First-principles data

At the r²SCAN+rVV10 shifted to the HSE06 gap level, C30H14F10 in P-1 shows a n(0) of 2.15, an electronic dielectric constant of 4.60, an optical anisotropy Δn in the long-wavelength limit of 1.326, a birefringence at 589 nm of 4.570, a direct optical absorption onset E_onset at 1 μm⁻¹ of 2.03 eV and a theoretical onset–gap separation (E_onset − E_gap) of 0.17 eV. At the r²SCAN shifted to the HSE06 gap level, YAgSnS3 in C2/m shows a n(0) of 3.00, an electronic dielectric constant of 9.02, a real refractive index (589 nm) of 3.48, an optical anisotropy Δn in the long-wavelength limit of 0.302, a birefringence at 589 nm of 0.687 and a direct optical absorption onset E_onset at 1 μm⁻¹ of 1.95 eV. According to r²SCAN+U shifted to the HSE06 gap, Cs5RbZnFeO5 in Cm has a n(0) of 1.84, an electronic dielectric constant of 3.40, a real refractive index (589 nm) of 1.91, an optical anisotropy Δn in the long-wavelength limit of 0.037, a birefringence at 589 nm of 0.051 and a direct optical absorption onset E_onset at 1 μm⁻¹ of 2.89 eV. At the r²SCAN+rVV10 shifted to the HSE06 gap level, C6H16Br6N4O4Re in P-1 shows a n(0) of 1.88, an electronic dielectric constant of 3.55, a real refractive index (589 nm) of 1.96, an optical anisotropy Δn in the long-wavelength limit of 0.237, a birefringence at 589 nm of 0.290 and an Abbe number (νd) of 15. At the r²SCAN shifted to the HSE06 gap level, Rb2ZnF5 in P4/mmm shows a n(0) of 1.58, an electronic dielectric constant of 2.48, a real refractive index (589 nm) of 1.71, an optical anisotropy Δn in the long-wavelength limit of 0.265, a birefringence at 589 nm of 0.449 and a direct optical absorption onset E_onset at 1 μm⁻¹ of 2.50 eV. At the r²SCAN+U shifted to the HSE06 gap level, FeSn2V3(PO4)6 in P1 shows a n(0) of 1.92, an electronic dielectric constant of 3.68, a real refractive index (589 nm) of 2.32, an optical anisotropy Δn in the long-wavelength limit of 0.090, a birefringence at 589 nm of 0.488 and a direct optical absorption onset E_onset at 1 μm⁻¹ of 2.13 eV. According to r²SCAN+rVV10 shifted to the HSE06 gap, Hg2SeO2F2 in P2/c has a n(0) of 2.03, an electronic dielectric constant of 4.11, a real refractive index (589 nm) of 2.09, an optical anisotropy Δn in the long-wavelength limit of 0.378, a birefringence at 589 nm of 0.437 and an Abbe number (νd) of 21. At the r²SCAN shifted to the HSE06 gap level, LiY5S8 in I-4 shows a n(0) of 2.61, an electronic dielectric constant of 6.79, a real refractive index (589 nm) of 2.77, an optical anisotropy Δn in the long-wavelength limit of 0.029, a birefringence at 589 nm of 0.031 and an Abbe number (νd) of 12. According to r²SCAN+rVV10 shifted to the HSE06 gap, LiInBr4 in P-42c has a n(0) of 1.83, an electronic dielectric constant of 3.35, a real refractive index (589 nm) of 1.88, an optical anisotropy Δn in the long-wavelength limit of 0.001, a birefringence at 589 nm of 0.002 and an Abbe number (νd) of 24. At the r²SCAN+U+rVV10 shifted to the HSE06 gap level, KMgVCl6 in C2/c shows a n(0) of 1.70, an electronic dielectric constant of 2.90, a real refractive index (589 nm) of 1.74, an optical anisotropy Δn in the long-wavelength limit of 0.020, a birefringence at 589 nm of 0.024 and an Abbe number (νd) of 28. According to r²SCAN shifted to the HSE06 gap, ThSn2O6 in C2/m has a n(0) of 1.90, an electronic dielectric constant of 3.60, a real refractive index (589 nm) of 1.93, an optical anisotropy Δn in the long-wavelength limit of 0.034, a birefringence at 589 nm of 0.037 and an Abbe number (νd) of 41. At the r²SCAN+rVV10 shifted to the HSE06 gap level, YMgScSe4 in Imma shows a n(0) of 2.47, an electronic dielectric constant of 6.11, a real refractive index (589 nm) of 2.69, an optical anisotropy Δn in the long-wavelength limit of 0.024, a birefringence at 589 nm of 0.049 and a direct optical absorption onset E_onset at 1 μm⁻¹ of 2.62 eV. At the r²SCAN+U shifted to the HSE06 gap level, Sr3CuMnO6 in C2/c shows a n(0) of 2.01, an electronic dielectric constant of 4.02, a real refractive index (589 nm) of 2.06, an optical anisotropy Δn in the long-wavelength limit of 0.122, a birefringence at 589 nm of 0.144 and an Abbe number (νd) of 26. At the r²SCAN+rVV10 shifted to the HSE06 gap level, Rb2La2NpS6 in C2/m shows a n(0) of 2.07, an electronic dielectric constant of 4.27, a real refractive index (589 nm) of 2.15, an optical anisotropy Δn in the long-wavelength limit of 0.155, a birefringence at 589 nm of 0.189 and an Abbe number (νd) of 16. At the r²SCAN shifted to the HSE06 gap level, Fr2RbLaF6 in Fm-3m shows a n(0) of 1.50, an electronic dielectric constant of 2.25, a real refractive index (589 nm) of 1.51, an Abbe number (νd) of 79, a direct optical absorption onset E_onset at 1 μm⁻¹ of 8.00 eV and a theoretical onset–gap separation (E_onset − E_gap) of 0.59 eV. According to r²SCAN shifted to the HSE06 gap, LiBaAlAs2 in C2/m has a n(0) of 2.93, an electronic dielectric constant of 8.60, a real refractive index (589 nm) of 3.43, an optical anisotropy Δn in the long-wavelength limit of 0.148, a birefringence at 589 nm of 0.378 and a direct optical absorption onset E_onset at 1 μm⁻¹ of 1.46 eV. According to r²SCAN+U shifted to the HSE06 gap, Ag2FeNpO6 in C2/m has a n(0) of 2.66, an electronic dielectric constant of 7.06, a real refractive index (589 nm) of 3.15, an optical anisotropy Δn in the long-wavelength limit of 0.051, a birefringence at 589 nm of 0.204 and a direct optical absorption onset E_onset at 1 μm⁻¹ of 2.13 eV. At the r²SCAN shifted to the HSE06 gap level, Sr3Pt2O6 in C2/c shows a n(0) of 2.15, an electronic dielectric constant of 4.60, a real refractive index (589 nm) of 2.21, an optical anisotropy Δn in the long-wavelength limit of 0.162, a birefringence at 589 nm of 0.186 and an Abbe number (νd) of 24. At the r²SCAN shifted to the HSE06 gap level, CsMoO2F3 in Imma shows a n(0) of 1.69, an electronic dielectric constant of 2.86, a real refractive index (589 nm) of 1.72, an optical anisotropy Δn in the long-wavelength limit of 0.218, a birefringence at 589 nm of 0.240 and an Abbe number (νd) of 37. According to r²SCAN+rVV10 shifted to the HSE06 gap, Sr2CaSnTe4 in P2/m has a n(0) of 2.79, an electronic dielectric constant of 7.76, a real refractive index (589 nm) of 3.19, an optical anisotropy Δn in the long-wavelength limit of 0.063, a birefringence at 589 nm of 0.144 and a direct optical absorption onset E_onset at 1 μm⁻¹ of 2.46 eV. At the r²SCAN+rVV10 shifted to the HSE06 gap level, HgIn4P4S in R3m shows a n(0) of 2.98, an electronic dielectric constant of 8.90, a real refractive index (589 nm) of 3.28, an optical anisotropy Δn in the long-wavelength limit of 0.052, a birefringence at 589 nm of 0.108 and a direct optical absorption onset E_onset at 1 μm⁻¹ of 1.26 eV. According to r²SCAN+U shifted to the HSE06 gap, SrZnCo(PO4)2 in P-1 has a n(0) of 1.70, an electronic dielectric constant of 2.90, a real refractive index (589 nm) of 1.72, an optical anisotropy Δn in the long-wavelength limit of 0.033, a birefringence at 589 nm of 0.035 and an Abbe number (νd) of 64. At the r²SCAN+U shifted to the HSE06 gap level, Na2LiCeI6 in R3 shows a n(0) of 1.81, an electronic dielectric constant of 3.28, a real refractive index (589 nm) of 1.85, an optical anisotropy Δn in the long-wavelength limit of 0.004, a birefringence at 589 nm of 0.005 and an Abbe number (νd) of 32. According to r²SCAN shifted to the HSE06 gap, Sr13Y6F43 in R3 has a n(0) of 1.62, an electronic dielectric constant of 2.61, a real refractive index (589 nm) of 1.77, an optical anisotropy Δn in the long-wavelength limit of 0.077, a birefringence at 589 nm of 0.228 and a direct optical absorption onset E_onset at 1 μm⁻¹ of 2.00 eV.